[r²SCAN+rVV10] a-CaMgSi2O6, one He atom, at one cell's bottleneck, in a ring of 2 Mg, 3 Si and 5 O atoms, centred 1.86 Å from the nearest atom of the undisturbed glass, closest contact He to O 2.12 Å, at the transition state (remark: a learned potential made the glass): Bader effective charge of helium = -0.04 e, maximum atomic displacement of the glass = 0.29 angstrom, strain energy stored in the glass = 0.22 eV
[r²SCAN+rVV10] non-crystalline SiOₓ of composition x = 1.75 (Si40O70 cell), one He atom, at one cell's bottleneck, in a ring of 10 Si and 9 O atoms, centred 2.19 Å from the nearest atom of the undisturbed glass, closest contact He to O 2.36 Å, at the transition state (remark: the glass is a bond-switching model): Bader effective charge of helium = -0.02 e, maximum atomic displacement of the glass = 0.22 angstrom, strain energy stored in the glass = 0.06 eV
[r²SCAN] Ti [P63/mmc], He migration by the interstitial mechanism, at the highest saddle for diffusion within the (001) plane, He next to 3 Ti: q_Bader(He) = -0.21 e, Bader atomic volume of helium = 4.7 Å3
[r²SCAN+rVV10] BSG oxide with a 4:15 B-to-Si atomic ratio (simulation cell Si30B8O72), one He atom, at one cell's lowest site, centred 3.21 Å from the nearest atom of the undisturbed glass, closest contact He to O 3.21 Å, at rest (remark: the glass is a bond-switching model): Bader effective charge of helium = 0.00 e, maximum atomic displacement of the glass = 0.01 angstrom, strain energy stored in the glass = 0.00 eV
[r²SCAN] RhAl [Pm-3m], helium in an interstitial position, another low site, He next to 1 Al, 1.05 Å from the nearest ideal Al site: q_Bader(He) = -0.17 e, Bader atomic volume of helium = 3.8 Å3
[r²SCAN+rVV10] a-Na2Si2O5, one He atom, at one cell's bottleneck, in a ring of 3 Na, 2 Si and 5 O atoms, centred 1.96 Å from the nearest atom of the undisturbed glass, closest contact He to Na 2.12 Å, at the transition state (remark: a learned potential made the glass): Bader effective charge of helium = -0.02 e, maximum atomic displacement of the glass = 0.21 angstrom, strain energy stored in the glass = 0.11 eV
[r²SCAN] ZrN [Fm-3m], He migration by the interstitial mechanism, at the highest saddle for diffusion in three dimensions, He next to 2 Zr and 2 N: q_Bader(He) = -0.11 e, Bader atomic volume of helium = 3.6 Å3